First-principles data

MoN (molybdenum mononitride) in Pnma, -0.8% uniaxial strain along [001]; LAK; density of states within about 0.2 eV of the Fermi level: 0.353 states/eV per atom
PtTeO in P4/mmm; LDA+SOC; density of states within about 0.4 eV of the Fermi level: 0.581 states/eV per atom